{"formula": "Ru(acac)2(CO)2 adsorbed on Ru(10-15) precovered with 5.9 CO per nm²", "case": "1.69 nm² cell, acac: acetylacetonate", "xc": "rev-vdW-DF2", "net Bader charge on the adsorbate [e]": -0.35, "work function change on adsorption [eV]": -1.73, "highest harmonic wavenumber of the adsorbate [cm-1]": 3110}
{"formula": "hafnon (HfSiO4)", "case": "F(O)–N(O) pair, charge +1, spin 1/2, about Cs symmetry, nucleus: Hf with 6 O at 2.03 to 2.23 Å, 1 N at 2.28 Å and 1 F at 2.31 Å, 2.28 Å from the atom with the most spin", "xc": "hybrid DFT (HSE06)", "net spin on the atom (in its Voronoi cell) [electrons]": -0.011, "net p spin on the atom (in its PAW sphere) [electrons]": -0.001, "net d spin on the atom (in its PAW sphere) [electrons]": -0.012}
{"formula": "dimerized silicon (100)-(2×1) with one Si–H bond per dimer atom", "case": "reaction Si-H* + BMe3 → Si-BMe2* + CH4 (ligand exchange on a hydrogen-ended surface), 1.18 nm² cell", "xc": "HSE06-D3(BJ)//r2SCAN+rVV10", "remark": "not checked against measurements", "activation barrier (from the adsorbed state) [eV]": 0.92, "transition-state energy (relative to the separated reactants) [eV]": 0.56, "reverse barrier (from the adsorbed products) [eV]": 1.00, "overall barrier (largest rise from any state to a later one, desorption included) [eV]": 0.92}
{"formula": "decomposition of *Al(CH3)3 to *Al(CH3)2 and *CH3 on N(CH3)2-modified Mo(321) (N(CH3)2 coverage 3.6 nm⁻²)", "case": "1.11 nm² cell", "xc": "RPBE//rev-vdW-DF2", "remark": "the layer rearranges into a higher form than its reference, and a lower one may exist; an adsorbed state may be short-lived; it may split as it lands; the reactant is unbound in this method, so this means little", "activation barrier from the adsorbed reactant [eV]": 0.09}
{"formula": "manganese cluster (n = 3) on a bare RuAl(110) substrate", "case": "lowest form found, unreacted with the surface", "xc": "RPBE", "remark": "the same calculation in r2SCAN+rVV10 missed its lab check", "binding energy per atom against isolated adatoms (positive if bound) [eV]": 0.09, "energy to detach one atom as an isolated adatom [eV]": 0.15, "binding energy per atom against free atoms (positive if bound) [eV]": 3.05}
{"formula": "shorted capacitor of polar (Pca21) ZrO2 (001) on Ti-ended TiN(111) and under Mo(110)", "case": "8 cation planes thick, rock-salt TiN and bcc Mo strained to fit the film, abrupt single-domain model, polarization counted from cubic fluorite", "xc": "PBEsol on r2SCAN+rVV10 geometries", "remark": "not checked against measurements", "energy difference between the polarities (polarized up minus down) [J/m²]": -0.54}
{"formula": "adsorbate-free β-Si3N4(0001)", "case": "surface N atom (bonded to 2 Si, and to Ta of the adsorbate; 0.1 Å below the adsorbate-free surface's top heavy atom) beside reacted Ta(NMe2)5 (split into C8H23N4Ta (on N and Si), H (on N) and C2H6N (on Si)), coverage 0.67 per nm²", "xc": "HSE06 ΔSCF on r2SCAN+rVV10 geometries", "remark": "its lab check passed, but had no case like this; the surface is metastable, as it has a lower form; other products may be lower", "core-level N 1s binding energy (from the vacuum level of the adsorbate-free surface, calibrated to one measured line) [eV]": 402.13, "core-level N 1s binding-energy shift (relative to the substrate's own line) [eV]": -0.52}
{"formula": "clean InAs(110)", "case": "Ti atom (in Cl3Ti; bonded to 3 Cl, and to As of the surface) of the adsorbed product of the step TiCl4 → TiCl3* + Cl*, coverage 0.64 per nm²", "xc": "r2SCAN ΔSCF on r2SCAN+rVV10 geometries", "remark": "not checked against measurements; the product may have lower forms; less sure for a transition metal in a compound", "initial-state part of the Ti 2p3/2 shift (relative to Ti bonded to 4 Cl in gaseous TiCl4) [eV]": -0.68}